Calculated properties

## MoSTe, isolated sheet, isotropic in-plane strain of +2%
PBE+SOC results
theoretical minimum direct energy gap: 1.117 eV

## orthorhombic CoNi$_{3}$Si$_{8}$ (space group Pmmm), (001) in-plane biaxial strain of -1%
GFN1-xTB (tight binding) results
atomic volume: 14.4 A^3/atom

## AgCuPdSn (space group Pmm2)
DFT-PBE results
DOS near E$_{F}$ (about ±0.2 eV): 0.323 states/eV per atom

## triclinic SnGeS$_{3}$Se (space group P1), (001) in-plane biaxial strain of +1.5%
DFT (LDA) results
atomic volume: 24.7 A^3/atom

## orthorhombic MnBiBO$_{4}$ (space group Cmce)
DFT-r2SCAN results
maximum spin magnetic moment on a single atom: 4.490 μ_B

## orthorhombic CrO$_{3}$ (space group Ama2), uniaxial strain ∥ [001]: -0.75%
DFT-HSE06 results
remark: doubtful: the step to a band edge, which was taken from another method's bands, may not hold here
theoretical minimum direct energy gap: 3.330 eV
measured: unstrained CrO3 (Ama2): optical gap = 2.0 eV

## NiAl7 (space group P-6m2)
DFT-PBEsol results
atomic volume: 15.3 A^3/atom

## rhombohedral Zn$_{2}$Fe$_{3}$NiO$_{8}$ (space group R$\bar{3}$m)
DFT-r2SCAN results
theoretical band gap on the k-point mesh, which may exceed the true gap (0 if below 0.1 eV): 0.00 eV

## Be3Sn (space group P-6m2)
DFT-r2SCAN results
atomic volume: 14.3 A^3/atom

## tetragonal Ba$_{2}$La$_{2}$MnO$_{6}$ (space group I4/mmm)
PET-OMat-S (machine-learned potential) results
K$_{0}$: 76 GPa

## monoclinic CdZnW$_{2}$O$_{8}$ (space group P2), uniaxial strain ∥ [001]: -0.8%
DFT-PBE results
cell length a: 4.924 Å
length of lattice vector b: 6.000 Å
c-axis lattice parameter: 5.010 Å
mass density: 7.557 g/cm³
mean nearest-neighbor separation: 1.903 Å
min. W–1NN distance: 1.800 Å

## tetragonal SrSc$_{2}$ZrO$_{6}$ (space group P4/mmm)
DFT-PBEsol results
E$_{form}$: -2.98 eV/atom